Simulation summary

## trirutile magnesium antimonate, gap: HSE06, wavelength: 589, thickness: 500
r2SCAN with independent particles and HSE06's gap, at 589 nm results
n at 589 nm (for ħω < direct E_g): 1.91
Δn at 589 nm (for hν < direct E_g): 0.078